DFT results

crystal & symmetry & case & functional & remark & result \\
\hline
(10-10) Ti$_{7}$Ni$_{3}$ surface & No. 186 & 13.5 Å film & DFT-HSE06 & - & density of states within about 0.2 eV of the Fermi level 0.645 states/eV per atom \\
Ta$_{7}$GeCo$_{4}$ & No. 71 & close pair & r²SCAN+SOC & doubtful: the average over energy may be far from the value at the Fermi level itself, and can even change the other way & density of states within about 0.4 eV of the Fermi level 0.811 states/eV per atom \\
Ge3Si2C & I-4m2 & (100) surface, 5.5 Å film, hydrogen-capped & DFT-r2SCAN & - & ionization potential 4.3 eV \\
TaCoNiSi$_{3}$ & No. 160 & - & DFT-r2SCAN & - & density of states within about 0.2 eV of the Fermi level 0.169 states/eV per atom \\
CsVCl$_{6}$ & No. 216 & Ge substituting for vanadium, 1 in 4 & SCAN & doubtful: it includes the strain energy of another functional's geometry & substitution energy 3.2 eV \\
Y$_{3}$IrPd$_{2}$Al$_{3}$ & No. 157 & neutral Y-on-Al antisite defect, 27-atom cell & rev-vdW-DF2 & - & density of states within about 0.4 eV of the Fermi level 0.693 states/eV per atom \\
Ba2PtAuAl4 & Amm2 & (010) surface, 6.4 Å film & DFT-HSE06 & - & density of states within about 0.2 eV of the Fermi level 0.423 states/eV per atom \\
Co$_{4}$NiSi$_{5}$ & No. 83 & neutral Ni-on-Si antisite defect (8-fold site), 30-atom cell & DFT-PBEsol & - & density of states within about 0.4 eV of the Fermi level 0.591 states/eV per atom; net spin moment of the cell 0.000 μB; largest spin moment on one atom 0.000 μB \\